Calculated properties

- α-cristobalite SiO₂(101) with 4.9 Q³ silanols/nm², C atom (in C2CoNO3; bonded to O and Co; one of 2 alike) of the adsorbed product of the step Co(CO)3(NO) → Co(CO)2(NO)* + CO, coverage 0.61 per nm²: PBEsol ΔSCF on r²SCAN+rVV10 geometries (remark: its lab check passed, but had no case like this; the product may have lower forms) core-level C 1s binding energy (from the vacuum level of the adsorbate-free surface, calibrated to one measured line) 292.70 eV
- amorphous HfO2 with 6.7 OH per nm², C atom (in C7H11HfN; bonded to H, 2 C and Hf; one of 5 alike) of the adsorbed product of the step O-H* + O-Hf(C5H5)(NMe2)2* → (O)2Hf(C5H5)(NMe2)* + HNMe2 (earlier: HfCp(NMe2)3 binds at O-H and loses NMe2 as HNMe2), coverage 0.84 per nm²: PBEsol ΔSCF on r²SCAN+rVV10 geometries (remark: its lab check passed, but had no case like this; one small patch, and a learned potential made the glass; the product may have lower forms) core-level C 1s binding energy (from the vacuum level of the adsorbate-free surface, calibrated to one measured line) 289.20 eV